Simulation summary

[r²SCAN] monoclinic HfZr3Se6 (space group C2/m, #12): bulk modulus B = 72 GPa
[r²SCAN] orthorhombic Mn3Pt7 (space group Cmmm, #65): G = 88 GPa, Young's modulus E = 231 GPa
[r²SCAN] A-site-ordered perovskite CaCu3Ru4O12: largest local moment = 0.94 μB, net magnetization = 0.29 T, magnitude of the spin polarisation P at the Fermi energy = 100 %
[r²SCAN] rhombohedral YPaC2 (space group R-3m, #166): heat of formation = -0.6 eV/atom
[r²SCAN] cubic CaCu3Pt4O12 (space group Im-3, #204): net magnetization = 0.0 μB per atom
[r²SCAN] DyP (space group Fm-3m): density = 7.07 g cm⁻³, density of states at the Fermi level = 0.079 per eV per atom; vs experiment: density = 7.107 g/cm³ (X-ray)
[r2SCAN+DMFT at 600 K] monoclinic Ag3Zr2F14 (space group C2/m, #12): proportion of the DMFT states at the poorer bandgap edge belonging to one kind of magnetic ion = 63 %
[r²SCAN] monoclinic MnVTe3 (space group P21/m, #11), (10-2)-oriented surface: vacuum work function = 5.2 eV